Simulation summary

- a polycrystalline CsCl-type RhAl interconnect line with a 0.5 nm nonconducting liner, trench twice as deep as wide, 295 K, diffuse walls, grains as long as the conductor is wide: r²SCAN + a Boltzmann-Landauer line model (remark: not checked against measurements; some of the line model's inputs missed their lab checks; the grain boundaries' resistance may not be converged) line resistance per unit length at 8 nm trench width 7580 Ω/μm, line resistance per unit length at 10 nm trench width 3720 Ω/μm, line resistance per unit length at 15 nm trench width 1060 Ω/μm, line resistance per unit length at 20 nm trench width 448 Ω/μm, line resistance per unit length at 50 nm trench width 32.2 Ω/μm
- SiH3(NMe2) adsorbed on Si(111), with one Cl on each top Si atom, coverage 0.87 per nm², intact: ωB97M-V//r²SCAN+rVV10 (remark: not checked against measurements) energy of adsorption, negative when adsorption is favorable -0.37 eV
- gas-phase dissociation GeMe2(NH2)⁻ → GeMe(NH2)⁻ + CH3: ωB97M-V//ωB97X-D3(BJ) (remark: not checked against measurements) 0 K dissociation energy 2.77 eV
- isolated slab with 8 metal-atom layers built from bulk P21/c Hf₀.₅Zr₀.₅O₂ in the (011) orientation, Hf and Zr alternating plane by plane, 3 surface O swapped one-for-one for NH on each side of a cell of area 38 Å²: r²SCAN+rVV10 (remark: not checked against measurements; sensitive to the arrangement of H) relative change in interlayer spacing from the bulk value for cation layers 1 and 2 (layer 1 at the face with the higher vacuum level) -11.4 %, relative change in interlayer spacing from the bulk value for cation layers 2 and 3 (layer 1 at the face with the higher vacuum level) 1.6 %, relative change in interlayer spacing from the bulk value for cation layers 3 and 4 (layer 1 at the face with the higher vacuum level) -0.4 %, relative change in interlayer spacing from the bulk value for cation layers 4 and 5 (layer 1 at the face with the higher vacuum level) 0.4 %, relative change in interlayer spacing from the bulk value for cation layers 5 and 6 (layer 1 at the face with the higher vacuum level) -0.3 %, relative change in interlayer spacing from the bulk value for cation layers 6 and 7 (layer 1 at the face with the higher vacuum level) 1.4 %